formula & space group & method & lowest optical phonon at the zone centre (negative if imaginary) [cm⁻¹] \\
\hline
Ti$_{2}$CrGa$_{2}$ & P4/mbm, no. 127 & PET-OMat-S (machine-learned potential) & 80.55 \\